First-principles data

GFN1-xTB (tight binding) gives SiGe3C6 (space group Cm) a theoretical band gap of 1.0 eV.

HSE06 gives a (101̄0)-oriented Pt₃GeBi₅ surface (space group P31m, No. 157) (11.4-Å-thick slab) a theoretical band gap of 0.0 eV.

HISS predicts that Nb₃Mo₂Co (space group P4/mmm, No. 123) has a theoretical band gap of 0.0 eV.

HISS predicts that a (010)-oriented CaSn₂Se₃ surface (space group C2/m, No. 12) (19.0-Å-thick slab) has a theoretical band gap of 0.8 eV.

HSE06 gives LaY₂Sc₃O₉ (space group Cm, No. 8) a theoretical band gap of 4.9 eV.

HSE12s gives Sc₅SiSe₄ (space group I4/m, No. 87) a theoretical band gap of 0.0 eV.

HSE06 gives Y₄Pt₆ZnPdCd₄ (space group Cm, No. 8) a theoretical band gap of 0.0 eV.

HISS gives a (112̄0)-oriented Y₄SnC₂Bi surface (space group P6̄m2, No. 187) (7.2-Å-thick slab) a theoretical band gap of 0.0 eV.

HSE06 predicts that a (100)-oriented Ru₃Al₂B₂ surface (space group Cmmm, No. 65) (6.0-Å-thick slab) has a theoretical band gap of 0.0 eV.

HSEsol gives a (110)-oriented Sn₂MnTe₄ surface (space group C2/m, No. 12) (11.7-Å-thick slab) a theoretical band gap of 0.0 eV.

HSE06 predicts that CsAg3Se2 (space group C2/m) has a theoretical band gap of 1.0 eV.

r2SCAN gives ordered Cd₀.₅Hg₀.₅S (space group P4/mmm, No. 123) a theoretical band gap of 0.0 eV.